According to HSE06+BSE, ScGaAl2N4 (Pm, no. 6) (-1.5% biaxial strain in the (100) plane) has a refractive index n at 589 nm with electron-hole interaction of 2.423.
According to PET-OMat-S (machine-learned potential), PtS (P42/mmc) (-2.4% biaxial strain in the (110) plane, other dimensions held) (remark: without LO-TO splitting) has a maximum zone-center phonon frequency (no LO-TO splitting) of 495 cm-1.
According to mBEEF, NiAuBi3 (P2_1/m, no. 11) (+4.5% shear strain between [010] and [001]) has an electronic DOS in a window of about ±0.2 eV centered on the Fermi energy of 0.433 states/eV per atom.
According to DFT-HSE06, YNi2B2C (yttrium nickel borocarbide) (I4/mmm, no. 139) (+2.4% biaxial strain in the (100) plane, other dimensions held) has an electronic DOS in a window of about ±0.2 eV centered on the Fermi energy of 0.434 states/eV per atom.